DFT results

Ti-doped InGaZnO4 (R3m, 6.25% of Ga sites, 7.7×10²⁰ cm⁻³) (crystal with Ga and Zn in separate layers, periodic array of neutral dopants, at the undoped r2SCAN lattice, no spin-orbit coupling) was studied in DFT-r2SCAN (remark: the same calculation in HSE06 missed its lab check), where its BM shift (undoped host, RBA, same electron density n) equals 1.005 eV, its Drude effective mass of the dopant-free host with as many conduction electrons, modelled with rigid bands equals 0.391 mₑ and its unscreened plasma energy of the undoped host in the rigid-band approximation at the same electron concentration equals 1.64 eV. GaAuCa (Pnma) (r2SCAN structure, axes b < a < c) was studied in PBEsol + Boltzmann transport with a constant mean free path (remark: the same calculation in r2SCAN missed its lab check; the mean Hall coefficient's sign depends on the scattering that is assumed), where its weak-field ordinary Hall coefficient at 295 K with the magnetic field along the a axis equals 0.431 ×10⁻¹⁰ m³/C, its weak-field ordinary Hall coefficient at 295 K with the magnetic field along the b axis equals -4.61 ×10⁻¹⁰ m³/C, its low-field ordinary Hall coefficient RH at 295 K for B ∥ c equals -2.94 ×10⁻¹⁰ m³/C and its directional mean of the ordinary Hall coefficient for ωcτ ≪ 1 at 295 K (RH < 0 for electrons) equals -2.38 ×10⁻¹⁰ m³/C. An O atom (neighbours Ga at 1.91 Å (which has 5 O), In at 2.23 Å (6 O), In at 2.47 Å (6 O), In at 2.50 Å (6 O), In at 2.52 Å (5 O); 2.79 Å from the defect) at interstitial H (charge -1; as H on metal; nearest metals In at 1.8 Å, In at 2.2 Å, Ga at 2.3 Å, In at 2.6 Å and Ga at 3.5 Å) in amorphous In-Ga oxide (In:Ga = 2:1) was studied in r2SCAN ΔSCF (remark: not checked against measurements; a learned potential made the glass; usually not the lowest form at this charge; without the cell's charged background, about 0.2 eV higher per unit of positive charge), where its ΔEB(O 1s) with respect to the pristine-film O average equals -0.25 eV. Within LC-ωPBE-D3(BJ)/SMD//B3LYP-D4, aqueous hydrolysis of the silicon–nitrogen bond by H2O in silicon nitride modeled as the Si(NH2)(OH)2-N(SiH3)2 cluster (3 further explicit waters, in pure water, associative path) (remark: this method missed its lab check; in ωB97M-V/SMD it lies below a neighboring minimum, so is no barrier from that side) is found to have a ΔG(separated reactants → TS2) at 25 °C (H transfer) of 52.5 kJ/mol and a free energy of the third transition state (Si-N bond breaking with hydrogen transfer) with respect to the isolated reactants at 25 °C of 51.4 kJ/mol. Interstitial H in W (Im-3m) was studied in r2SCAN + defect scattering theory, where its dilute-limit defect resistivity per at.% equals 0.569 μΩ cm per at.%. Within DFT-PBEsol, a Mo monomer on bare GaAs(110) (remark: the same calculation in r2SCAN+rVV10 missed its lab check on barriers; a lower site may have been missed; it may sink or react before it hops; it lies within the top layers, so is no ordinary adatom; assumes that the spin changes freely along the path; functionals disagree on its spin) is found to have an Ed (hopping, easiest direction) of 1.115 eV. Within DFT-r2SCAN, N solute at the (20-21)[1-210] symmetrical tilt grain boundary in hcp Ru (most stable interstitial site, one solute atom per 0.72 nm²) (remark: this method missed its lab check) is found to have an E_seg vs. interstitial solute in bulk Ru (E_seg < 0: segregation favored) of -1.26 eV. the TS for the homogeneous vapor-phase exchange of ligands that converts Ga(CH3)3 and SiH(CH3)3 into GaH(CH3)2 and Si(CH3)4 (singlet path) was studied in ωB97X-D3(BJ), where its Ga-C distance (breaking bond) equals 2.10 Å, its Ga-C Mayer bond order (breaking bond) equals 0.66, its Si-H distance (breaking bond) equals 1.70 Å, its Si-H Mayer bond order (breaking bond) equals 0.44, its r(Ga–H) for the bond being formed equals 1.66 Å and its forming-bond Ga-H Mayer BO equals 0.43. the niobium–xenon neutral-atom pair in isolation (lowest electronic state found, head-on collision, by centre-of-mass energy) was studied in scalar-relativistic PBE0 (remark: not checked against measurements), where its minimum internuclear distance at a collision energy of 1 eV equals 2.386 Å, its minimum internuclear distance at a collision energy of 3 eV equals 2.168 Å, its minimum internuclear distance at a collision energy of 10 eV equals 1.883 Å, its minimum internuclear distance at a collision energy of 30 eV equals 1.595 Å, its minimum internuclear distance at a collision energy of 100 eV equals 1.270 Å and its minimum internuclear distance at a collision energy of 300 eV equals 0.978 Å. Within optB88-vdW//rev-vdW-DF2, cleavage of chlorine from surface-bound Ta(CH3)2Cl, with Ta(CH3)2 and Cl both staying adsorbed, on Al3Ta(110) terminated by aluminum (remark: the same calculation in rev-vdW-DF2 missed its lab check) is found to have a barrier height from the adsorbed reactant to the transition state of 0.51 eV. Within DFT-r2SCAN, near-interface Si dangling bond (back bonds: 2 N, 1 O) in Si2N2O on Si(001) (3.5 Å into the amorphous Si2N2O from interface 1, total charge 0, reaction: Si• + HCl → Si-Cl + H) (remark: one path at one site in one model; an end point may not be fully relaxed; more than one step, with one saddle converged; the products have a lower arrangement; not checked against measurements) is found to have an activation energy for the reverse reaction, Ea,r of 0.18 eV. the gas-phase dissociative ionization e⁻ + Fe(CO)4(NH3) → Fe(CO)4 + NH3⁺ + 2 e⁻ was studied in PBE0-D3(BJ)//ωB97X-D3(BJ) (remark: not checked against measurements; the double hybrid and the other functionals disagree; a ground state's spin is unsure), where its 0 K thermochemical limit for the reaction equals 10.93 eV.